Calculations on PrOI (space group P4/nmm, #129) with r²SCAN+D4 (remark: 4f moments left out) yield a 2D magnetization M2D of a freestanding layer of 0 μB per nm².
Calculations on PrHCl2 (space group P63/mmc) with optB86b-vdW (remark: 4f moments left out) yield a 2D magnetization M2D of a freestanding layer of 0 μB per nm².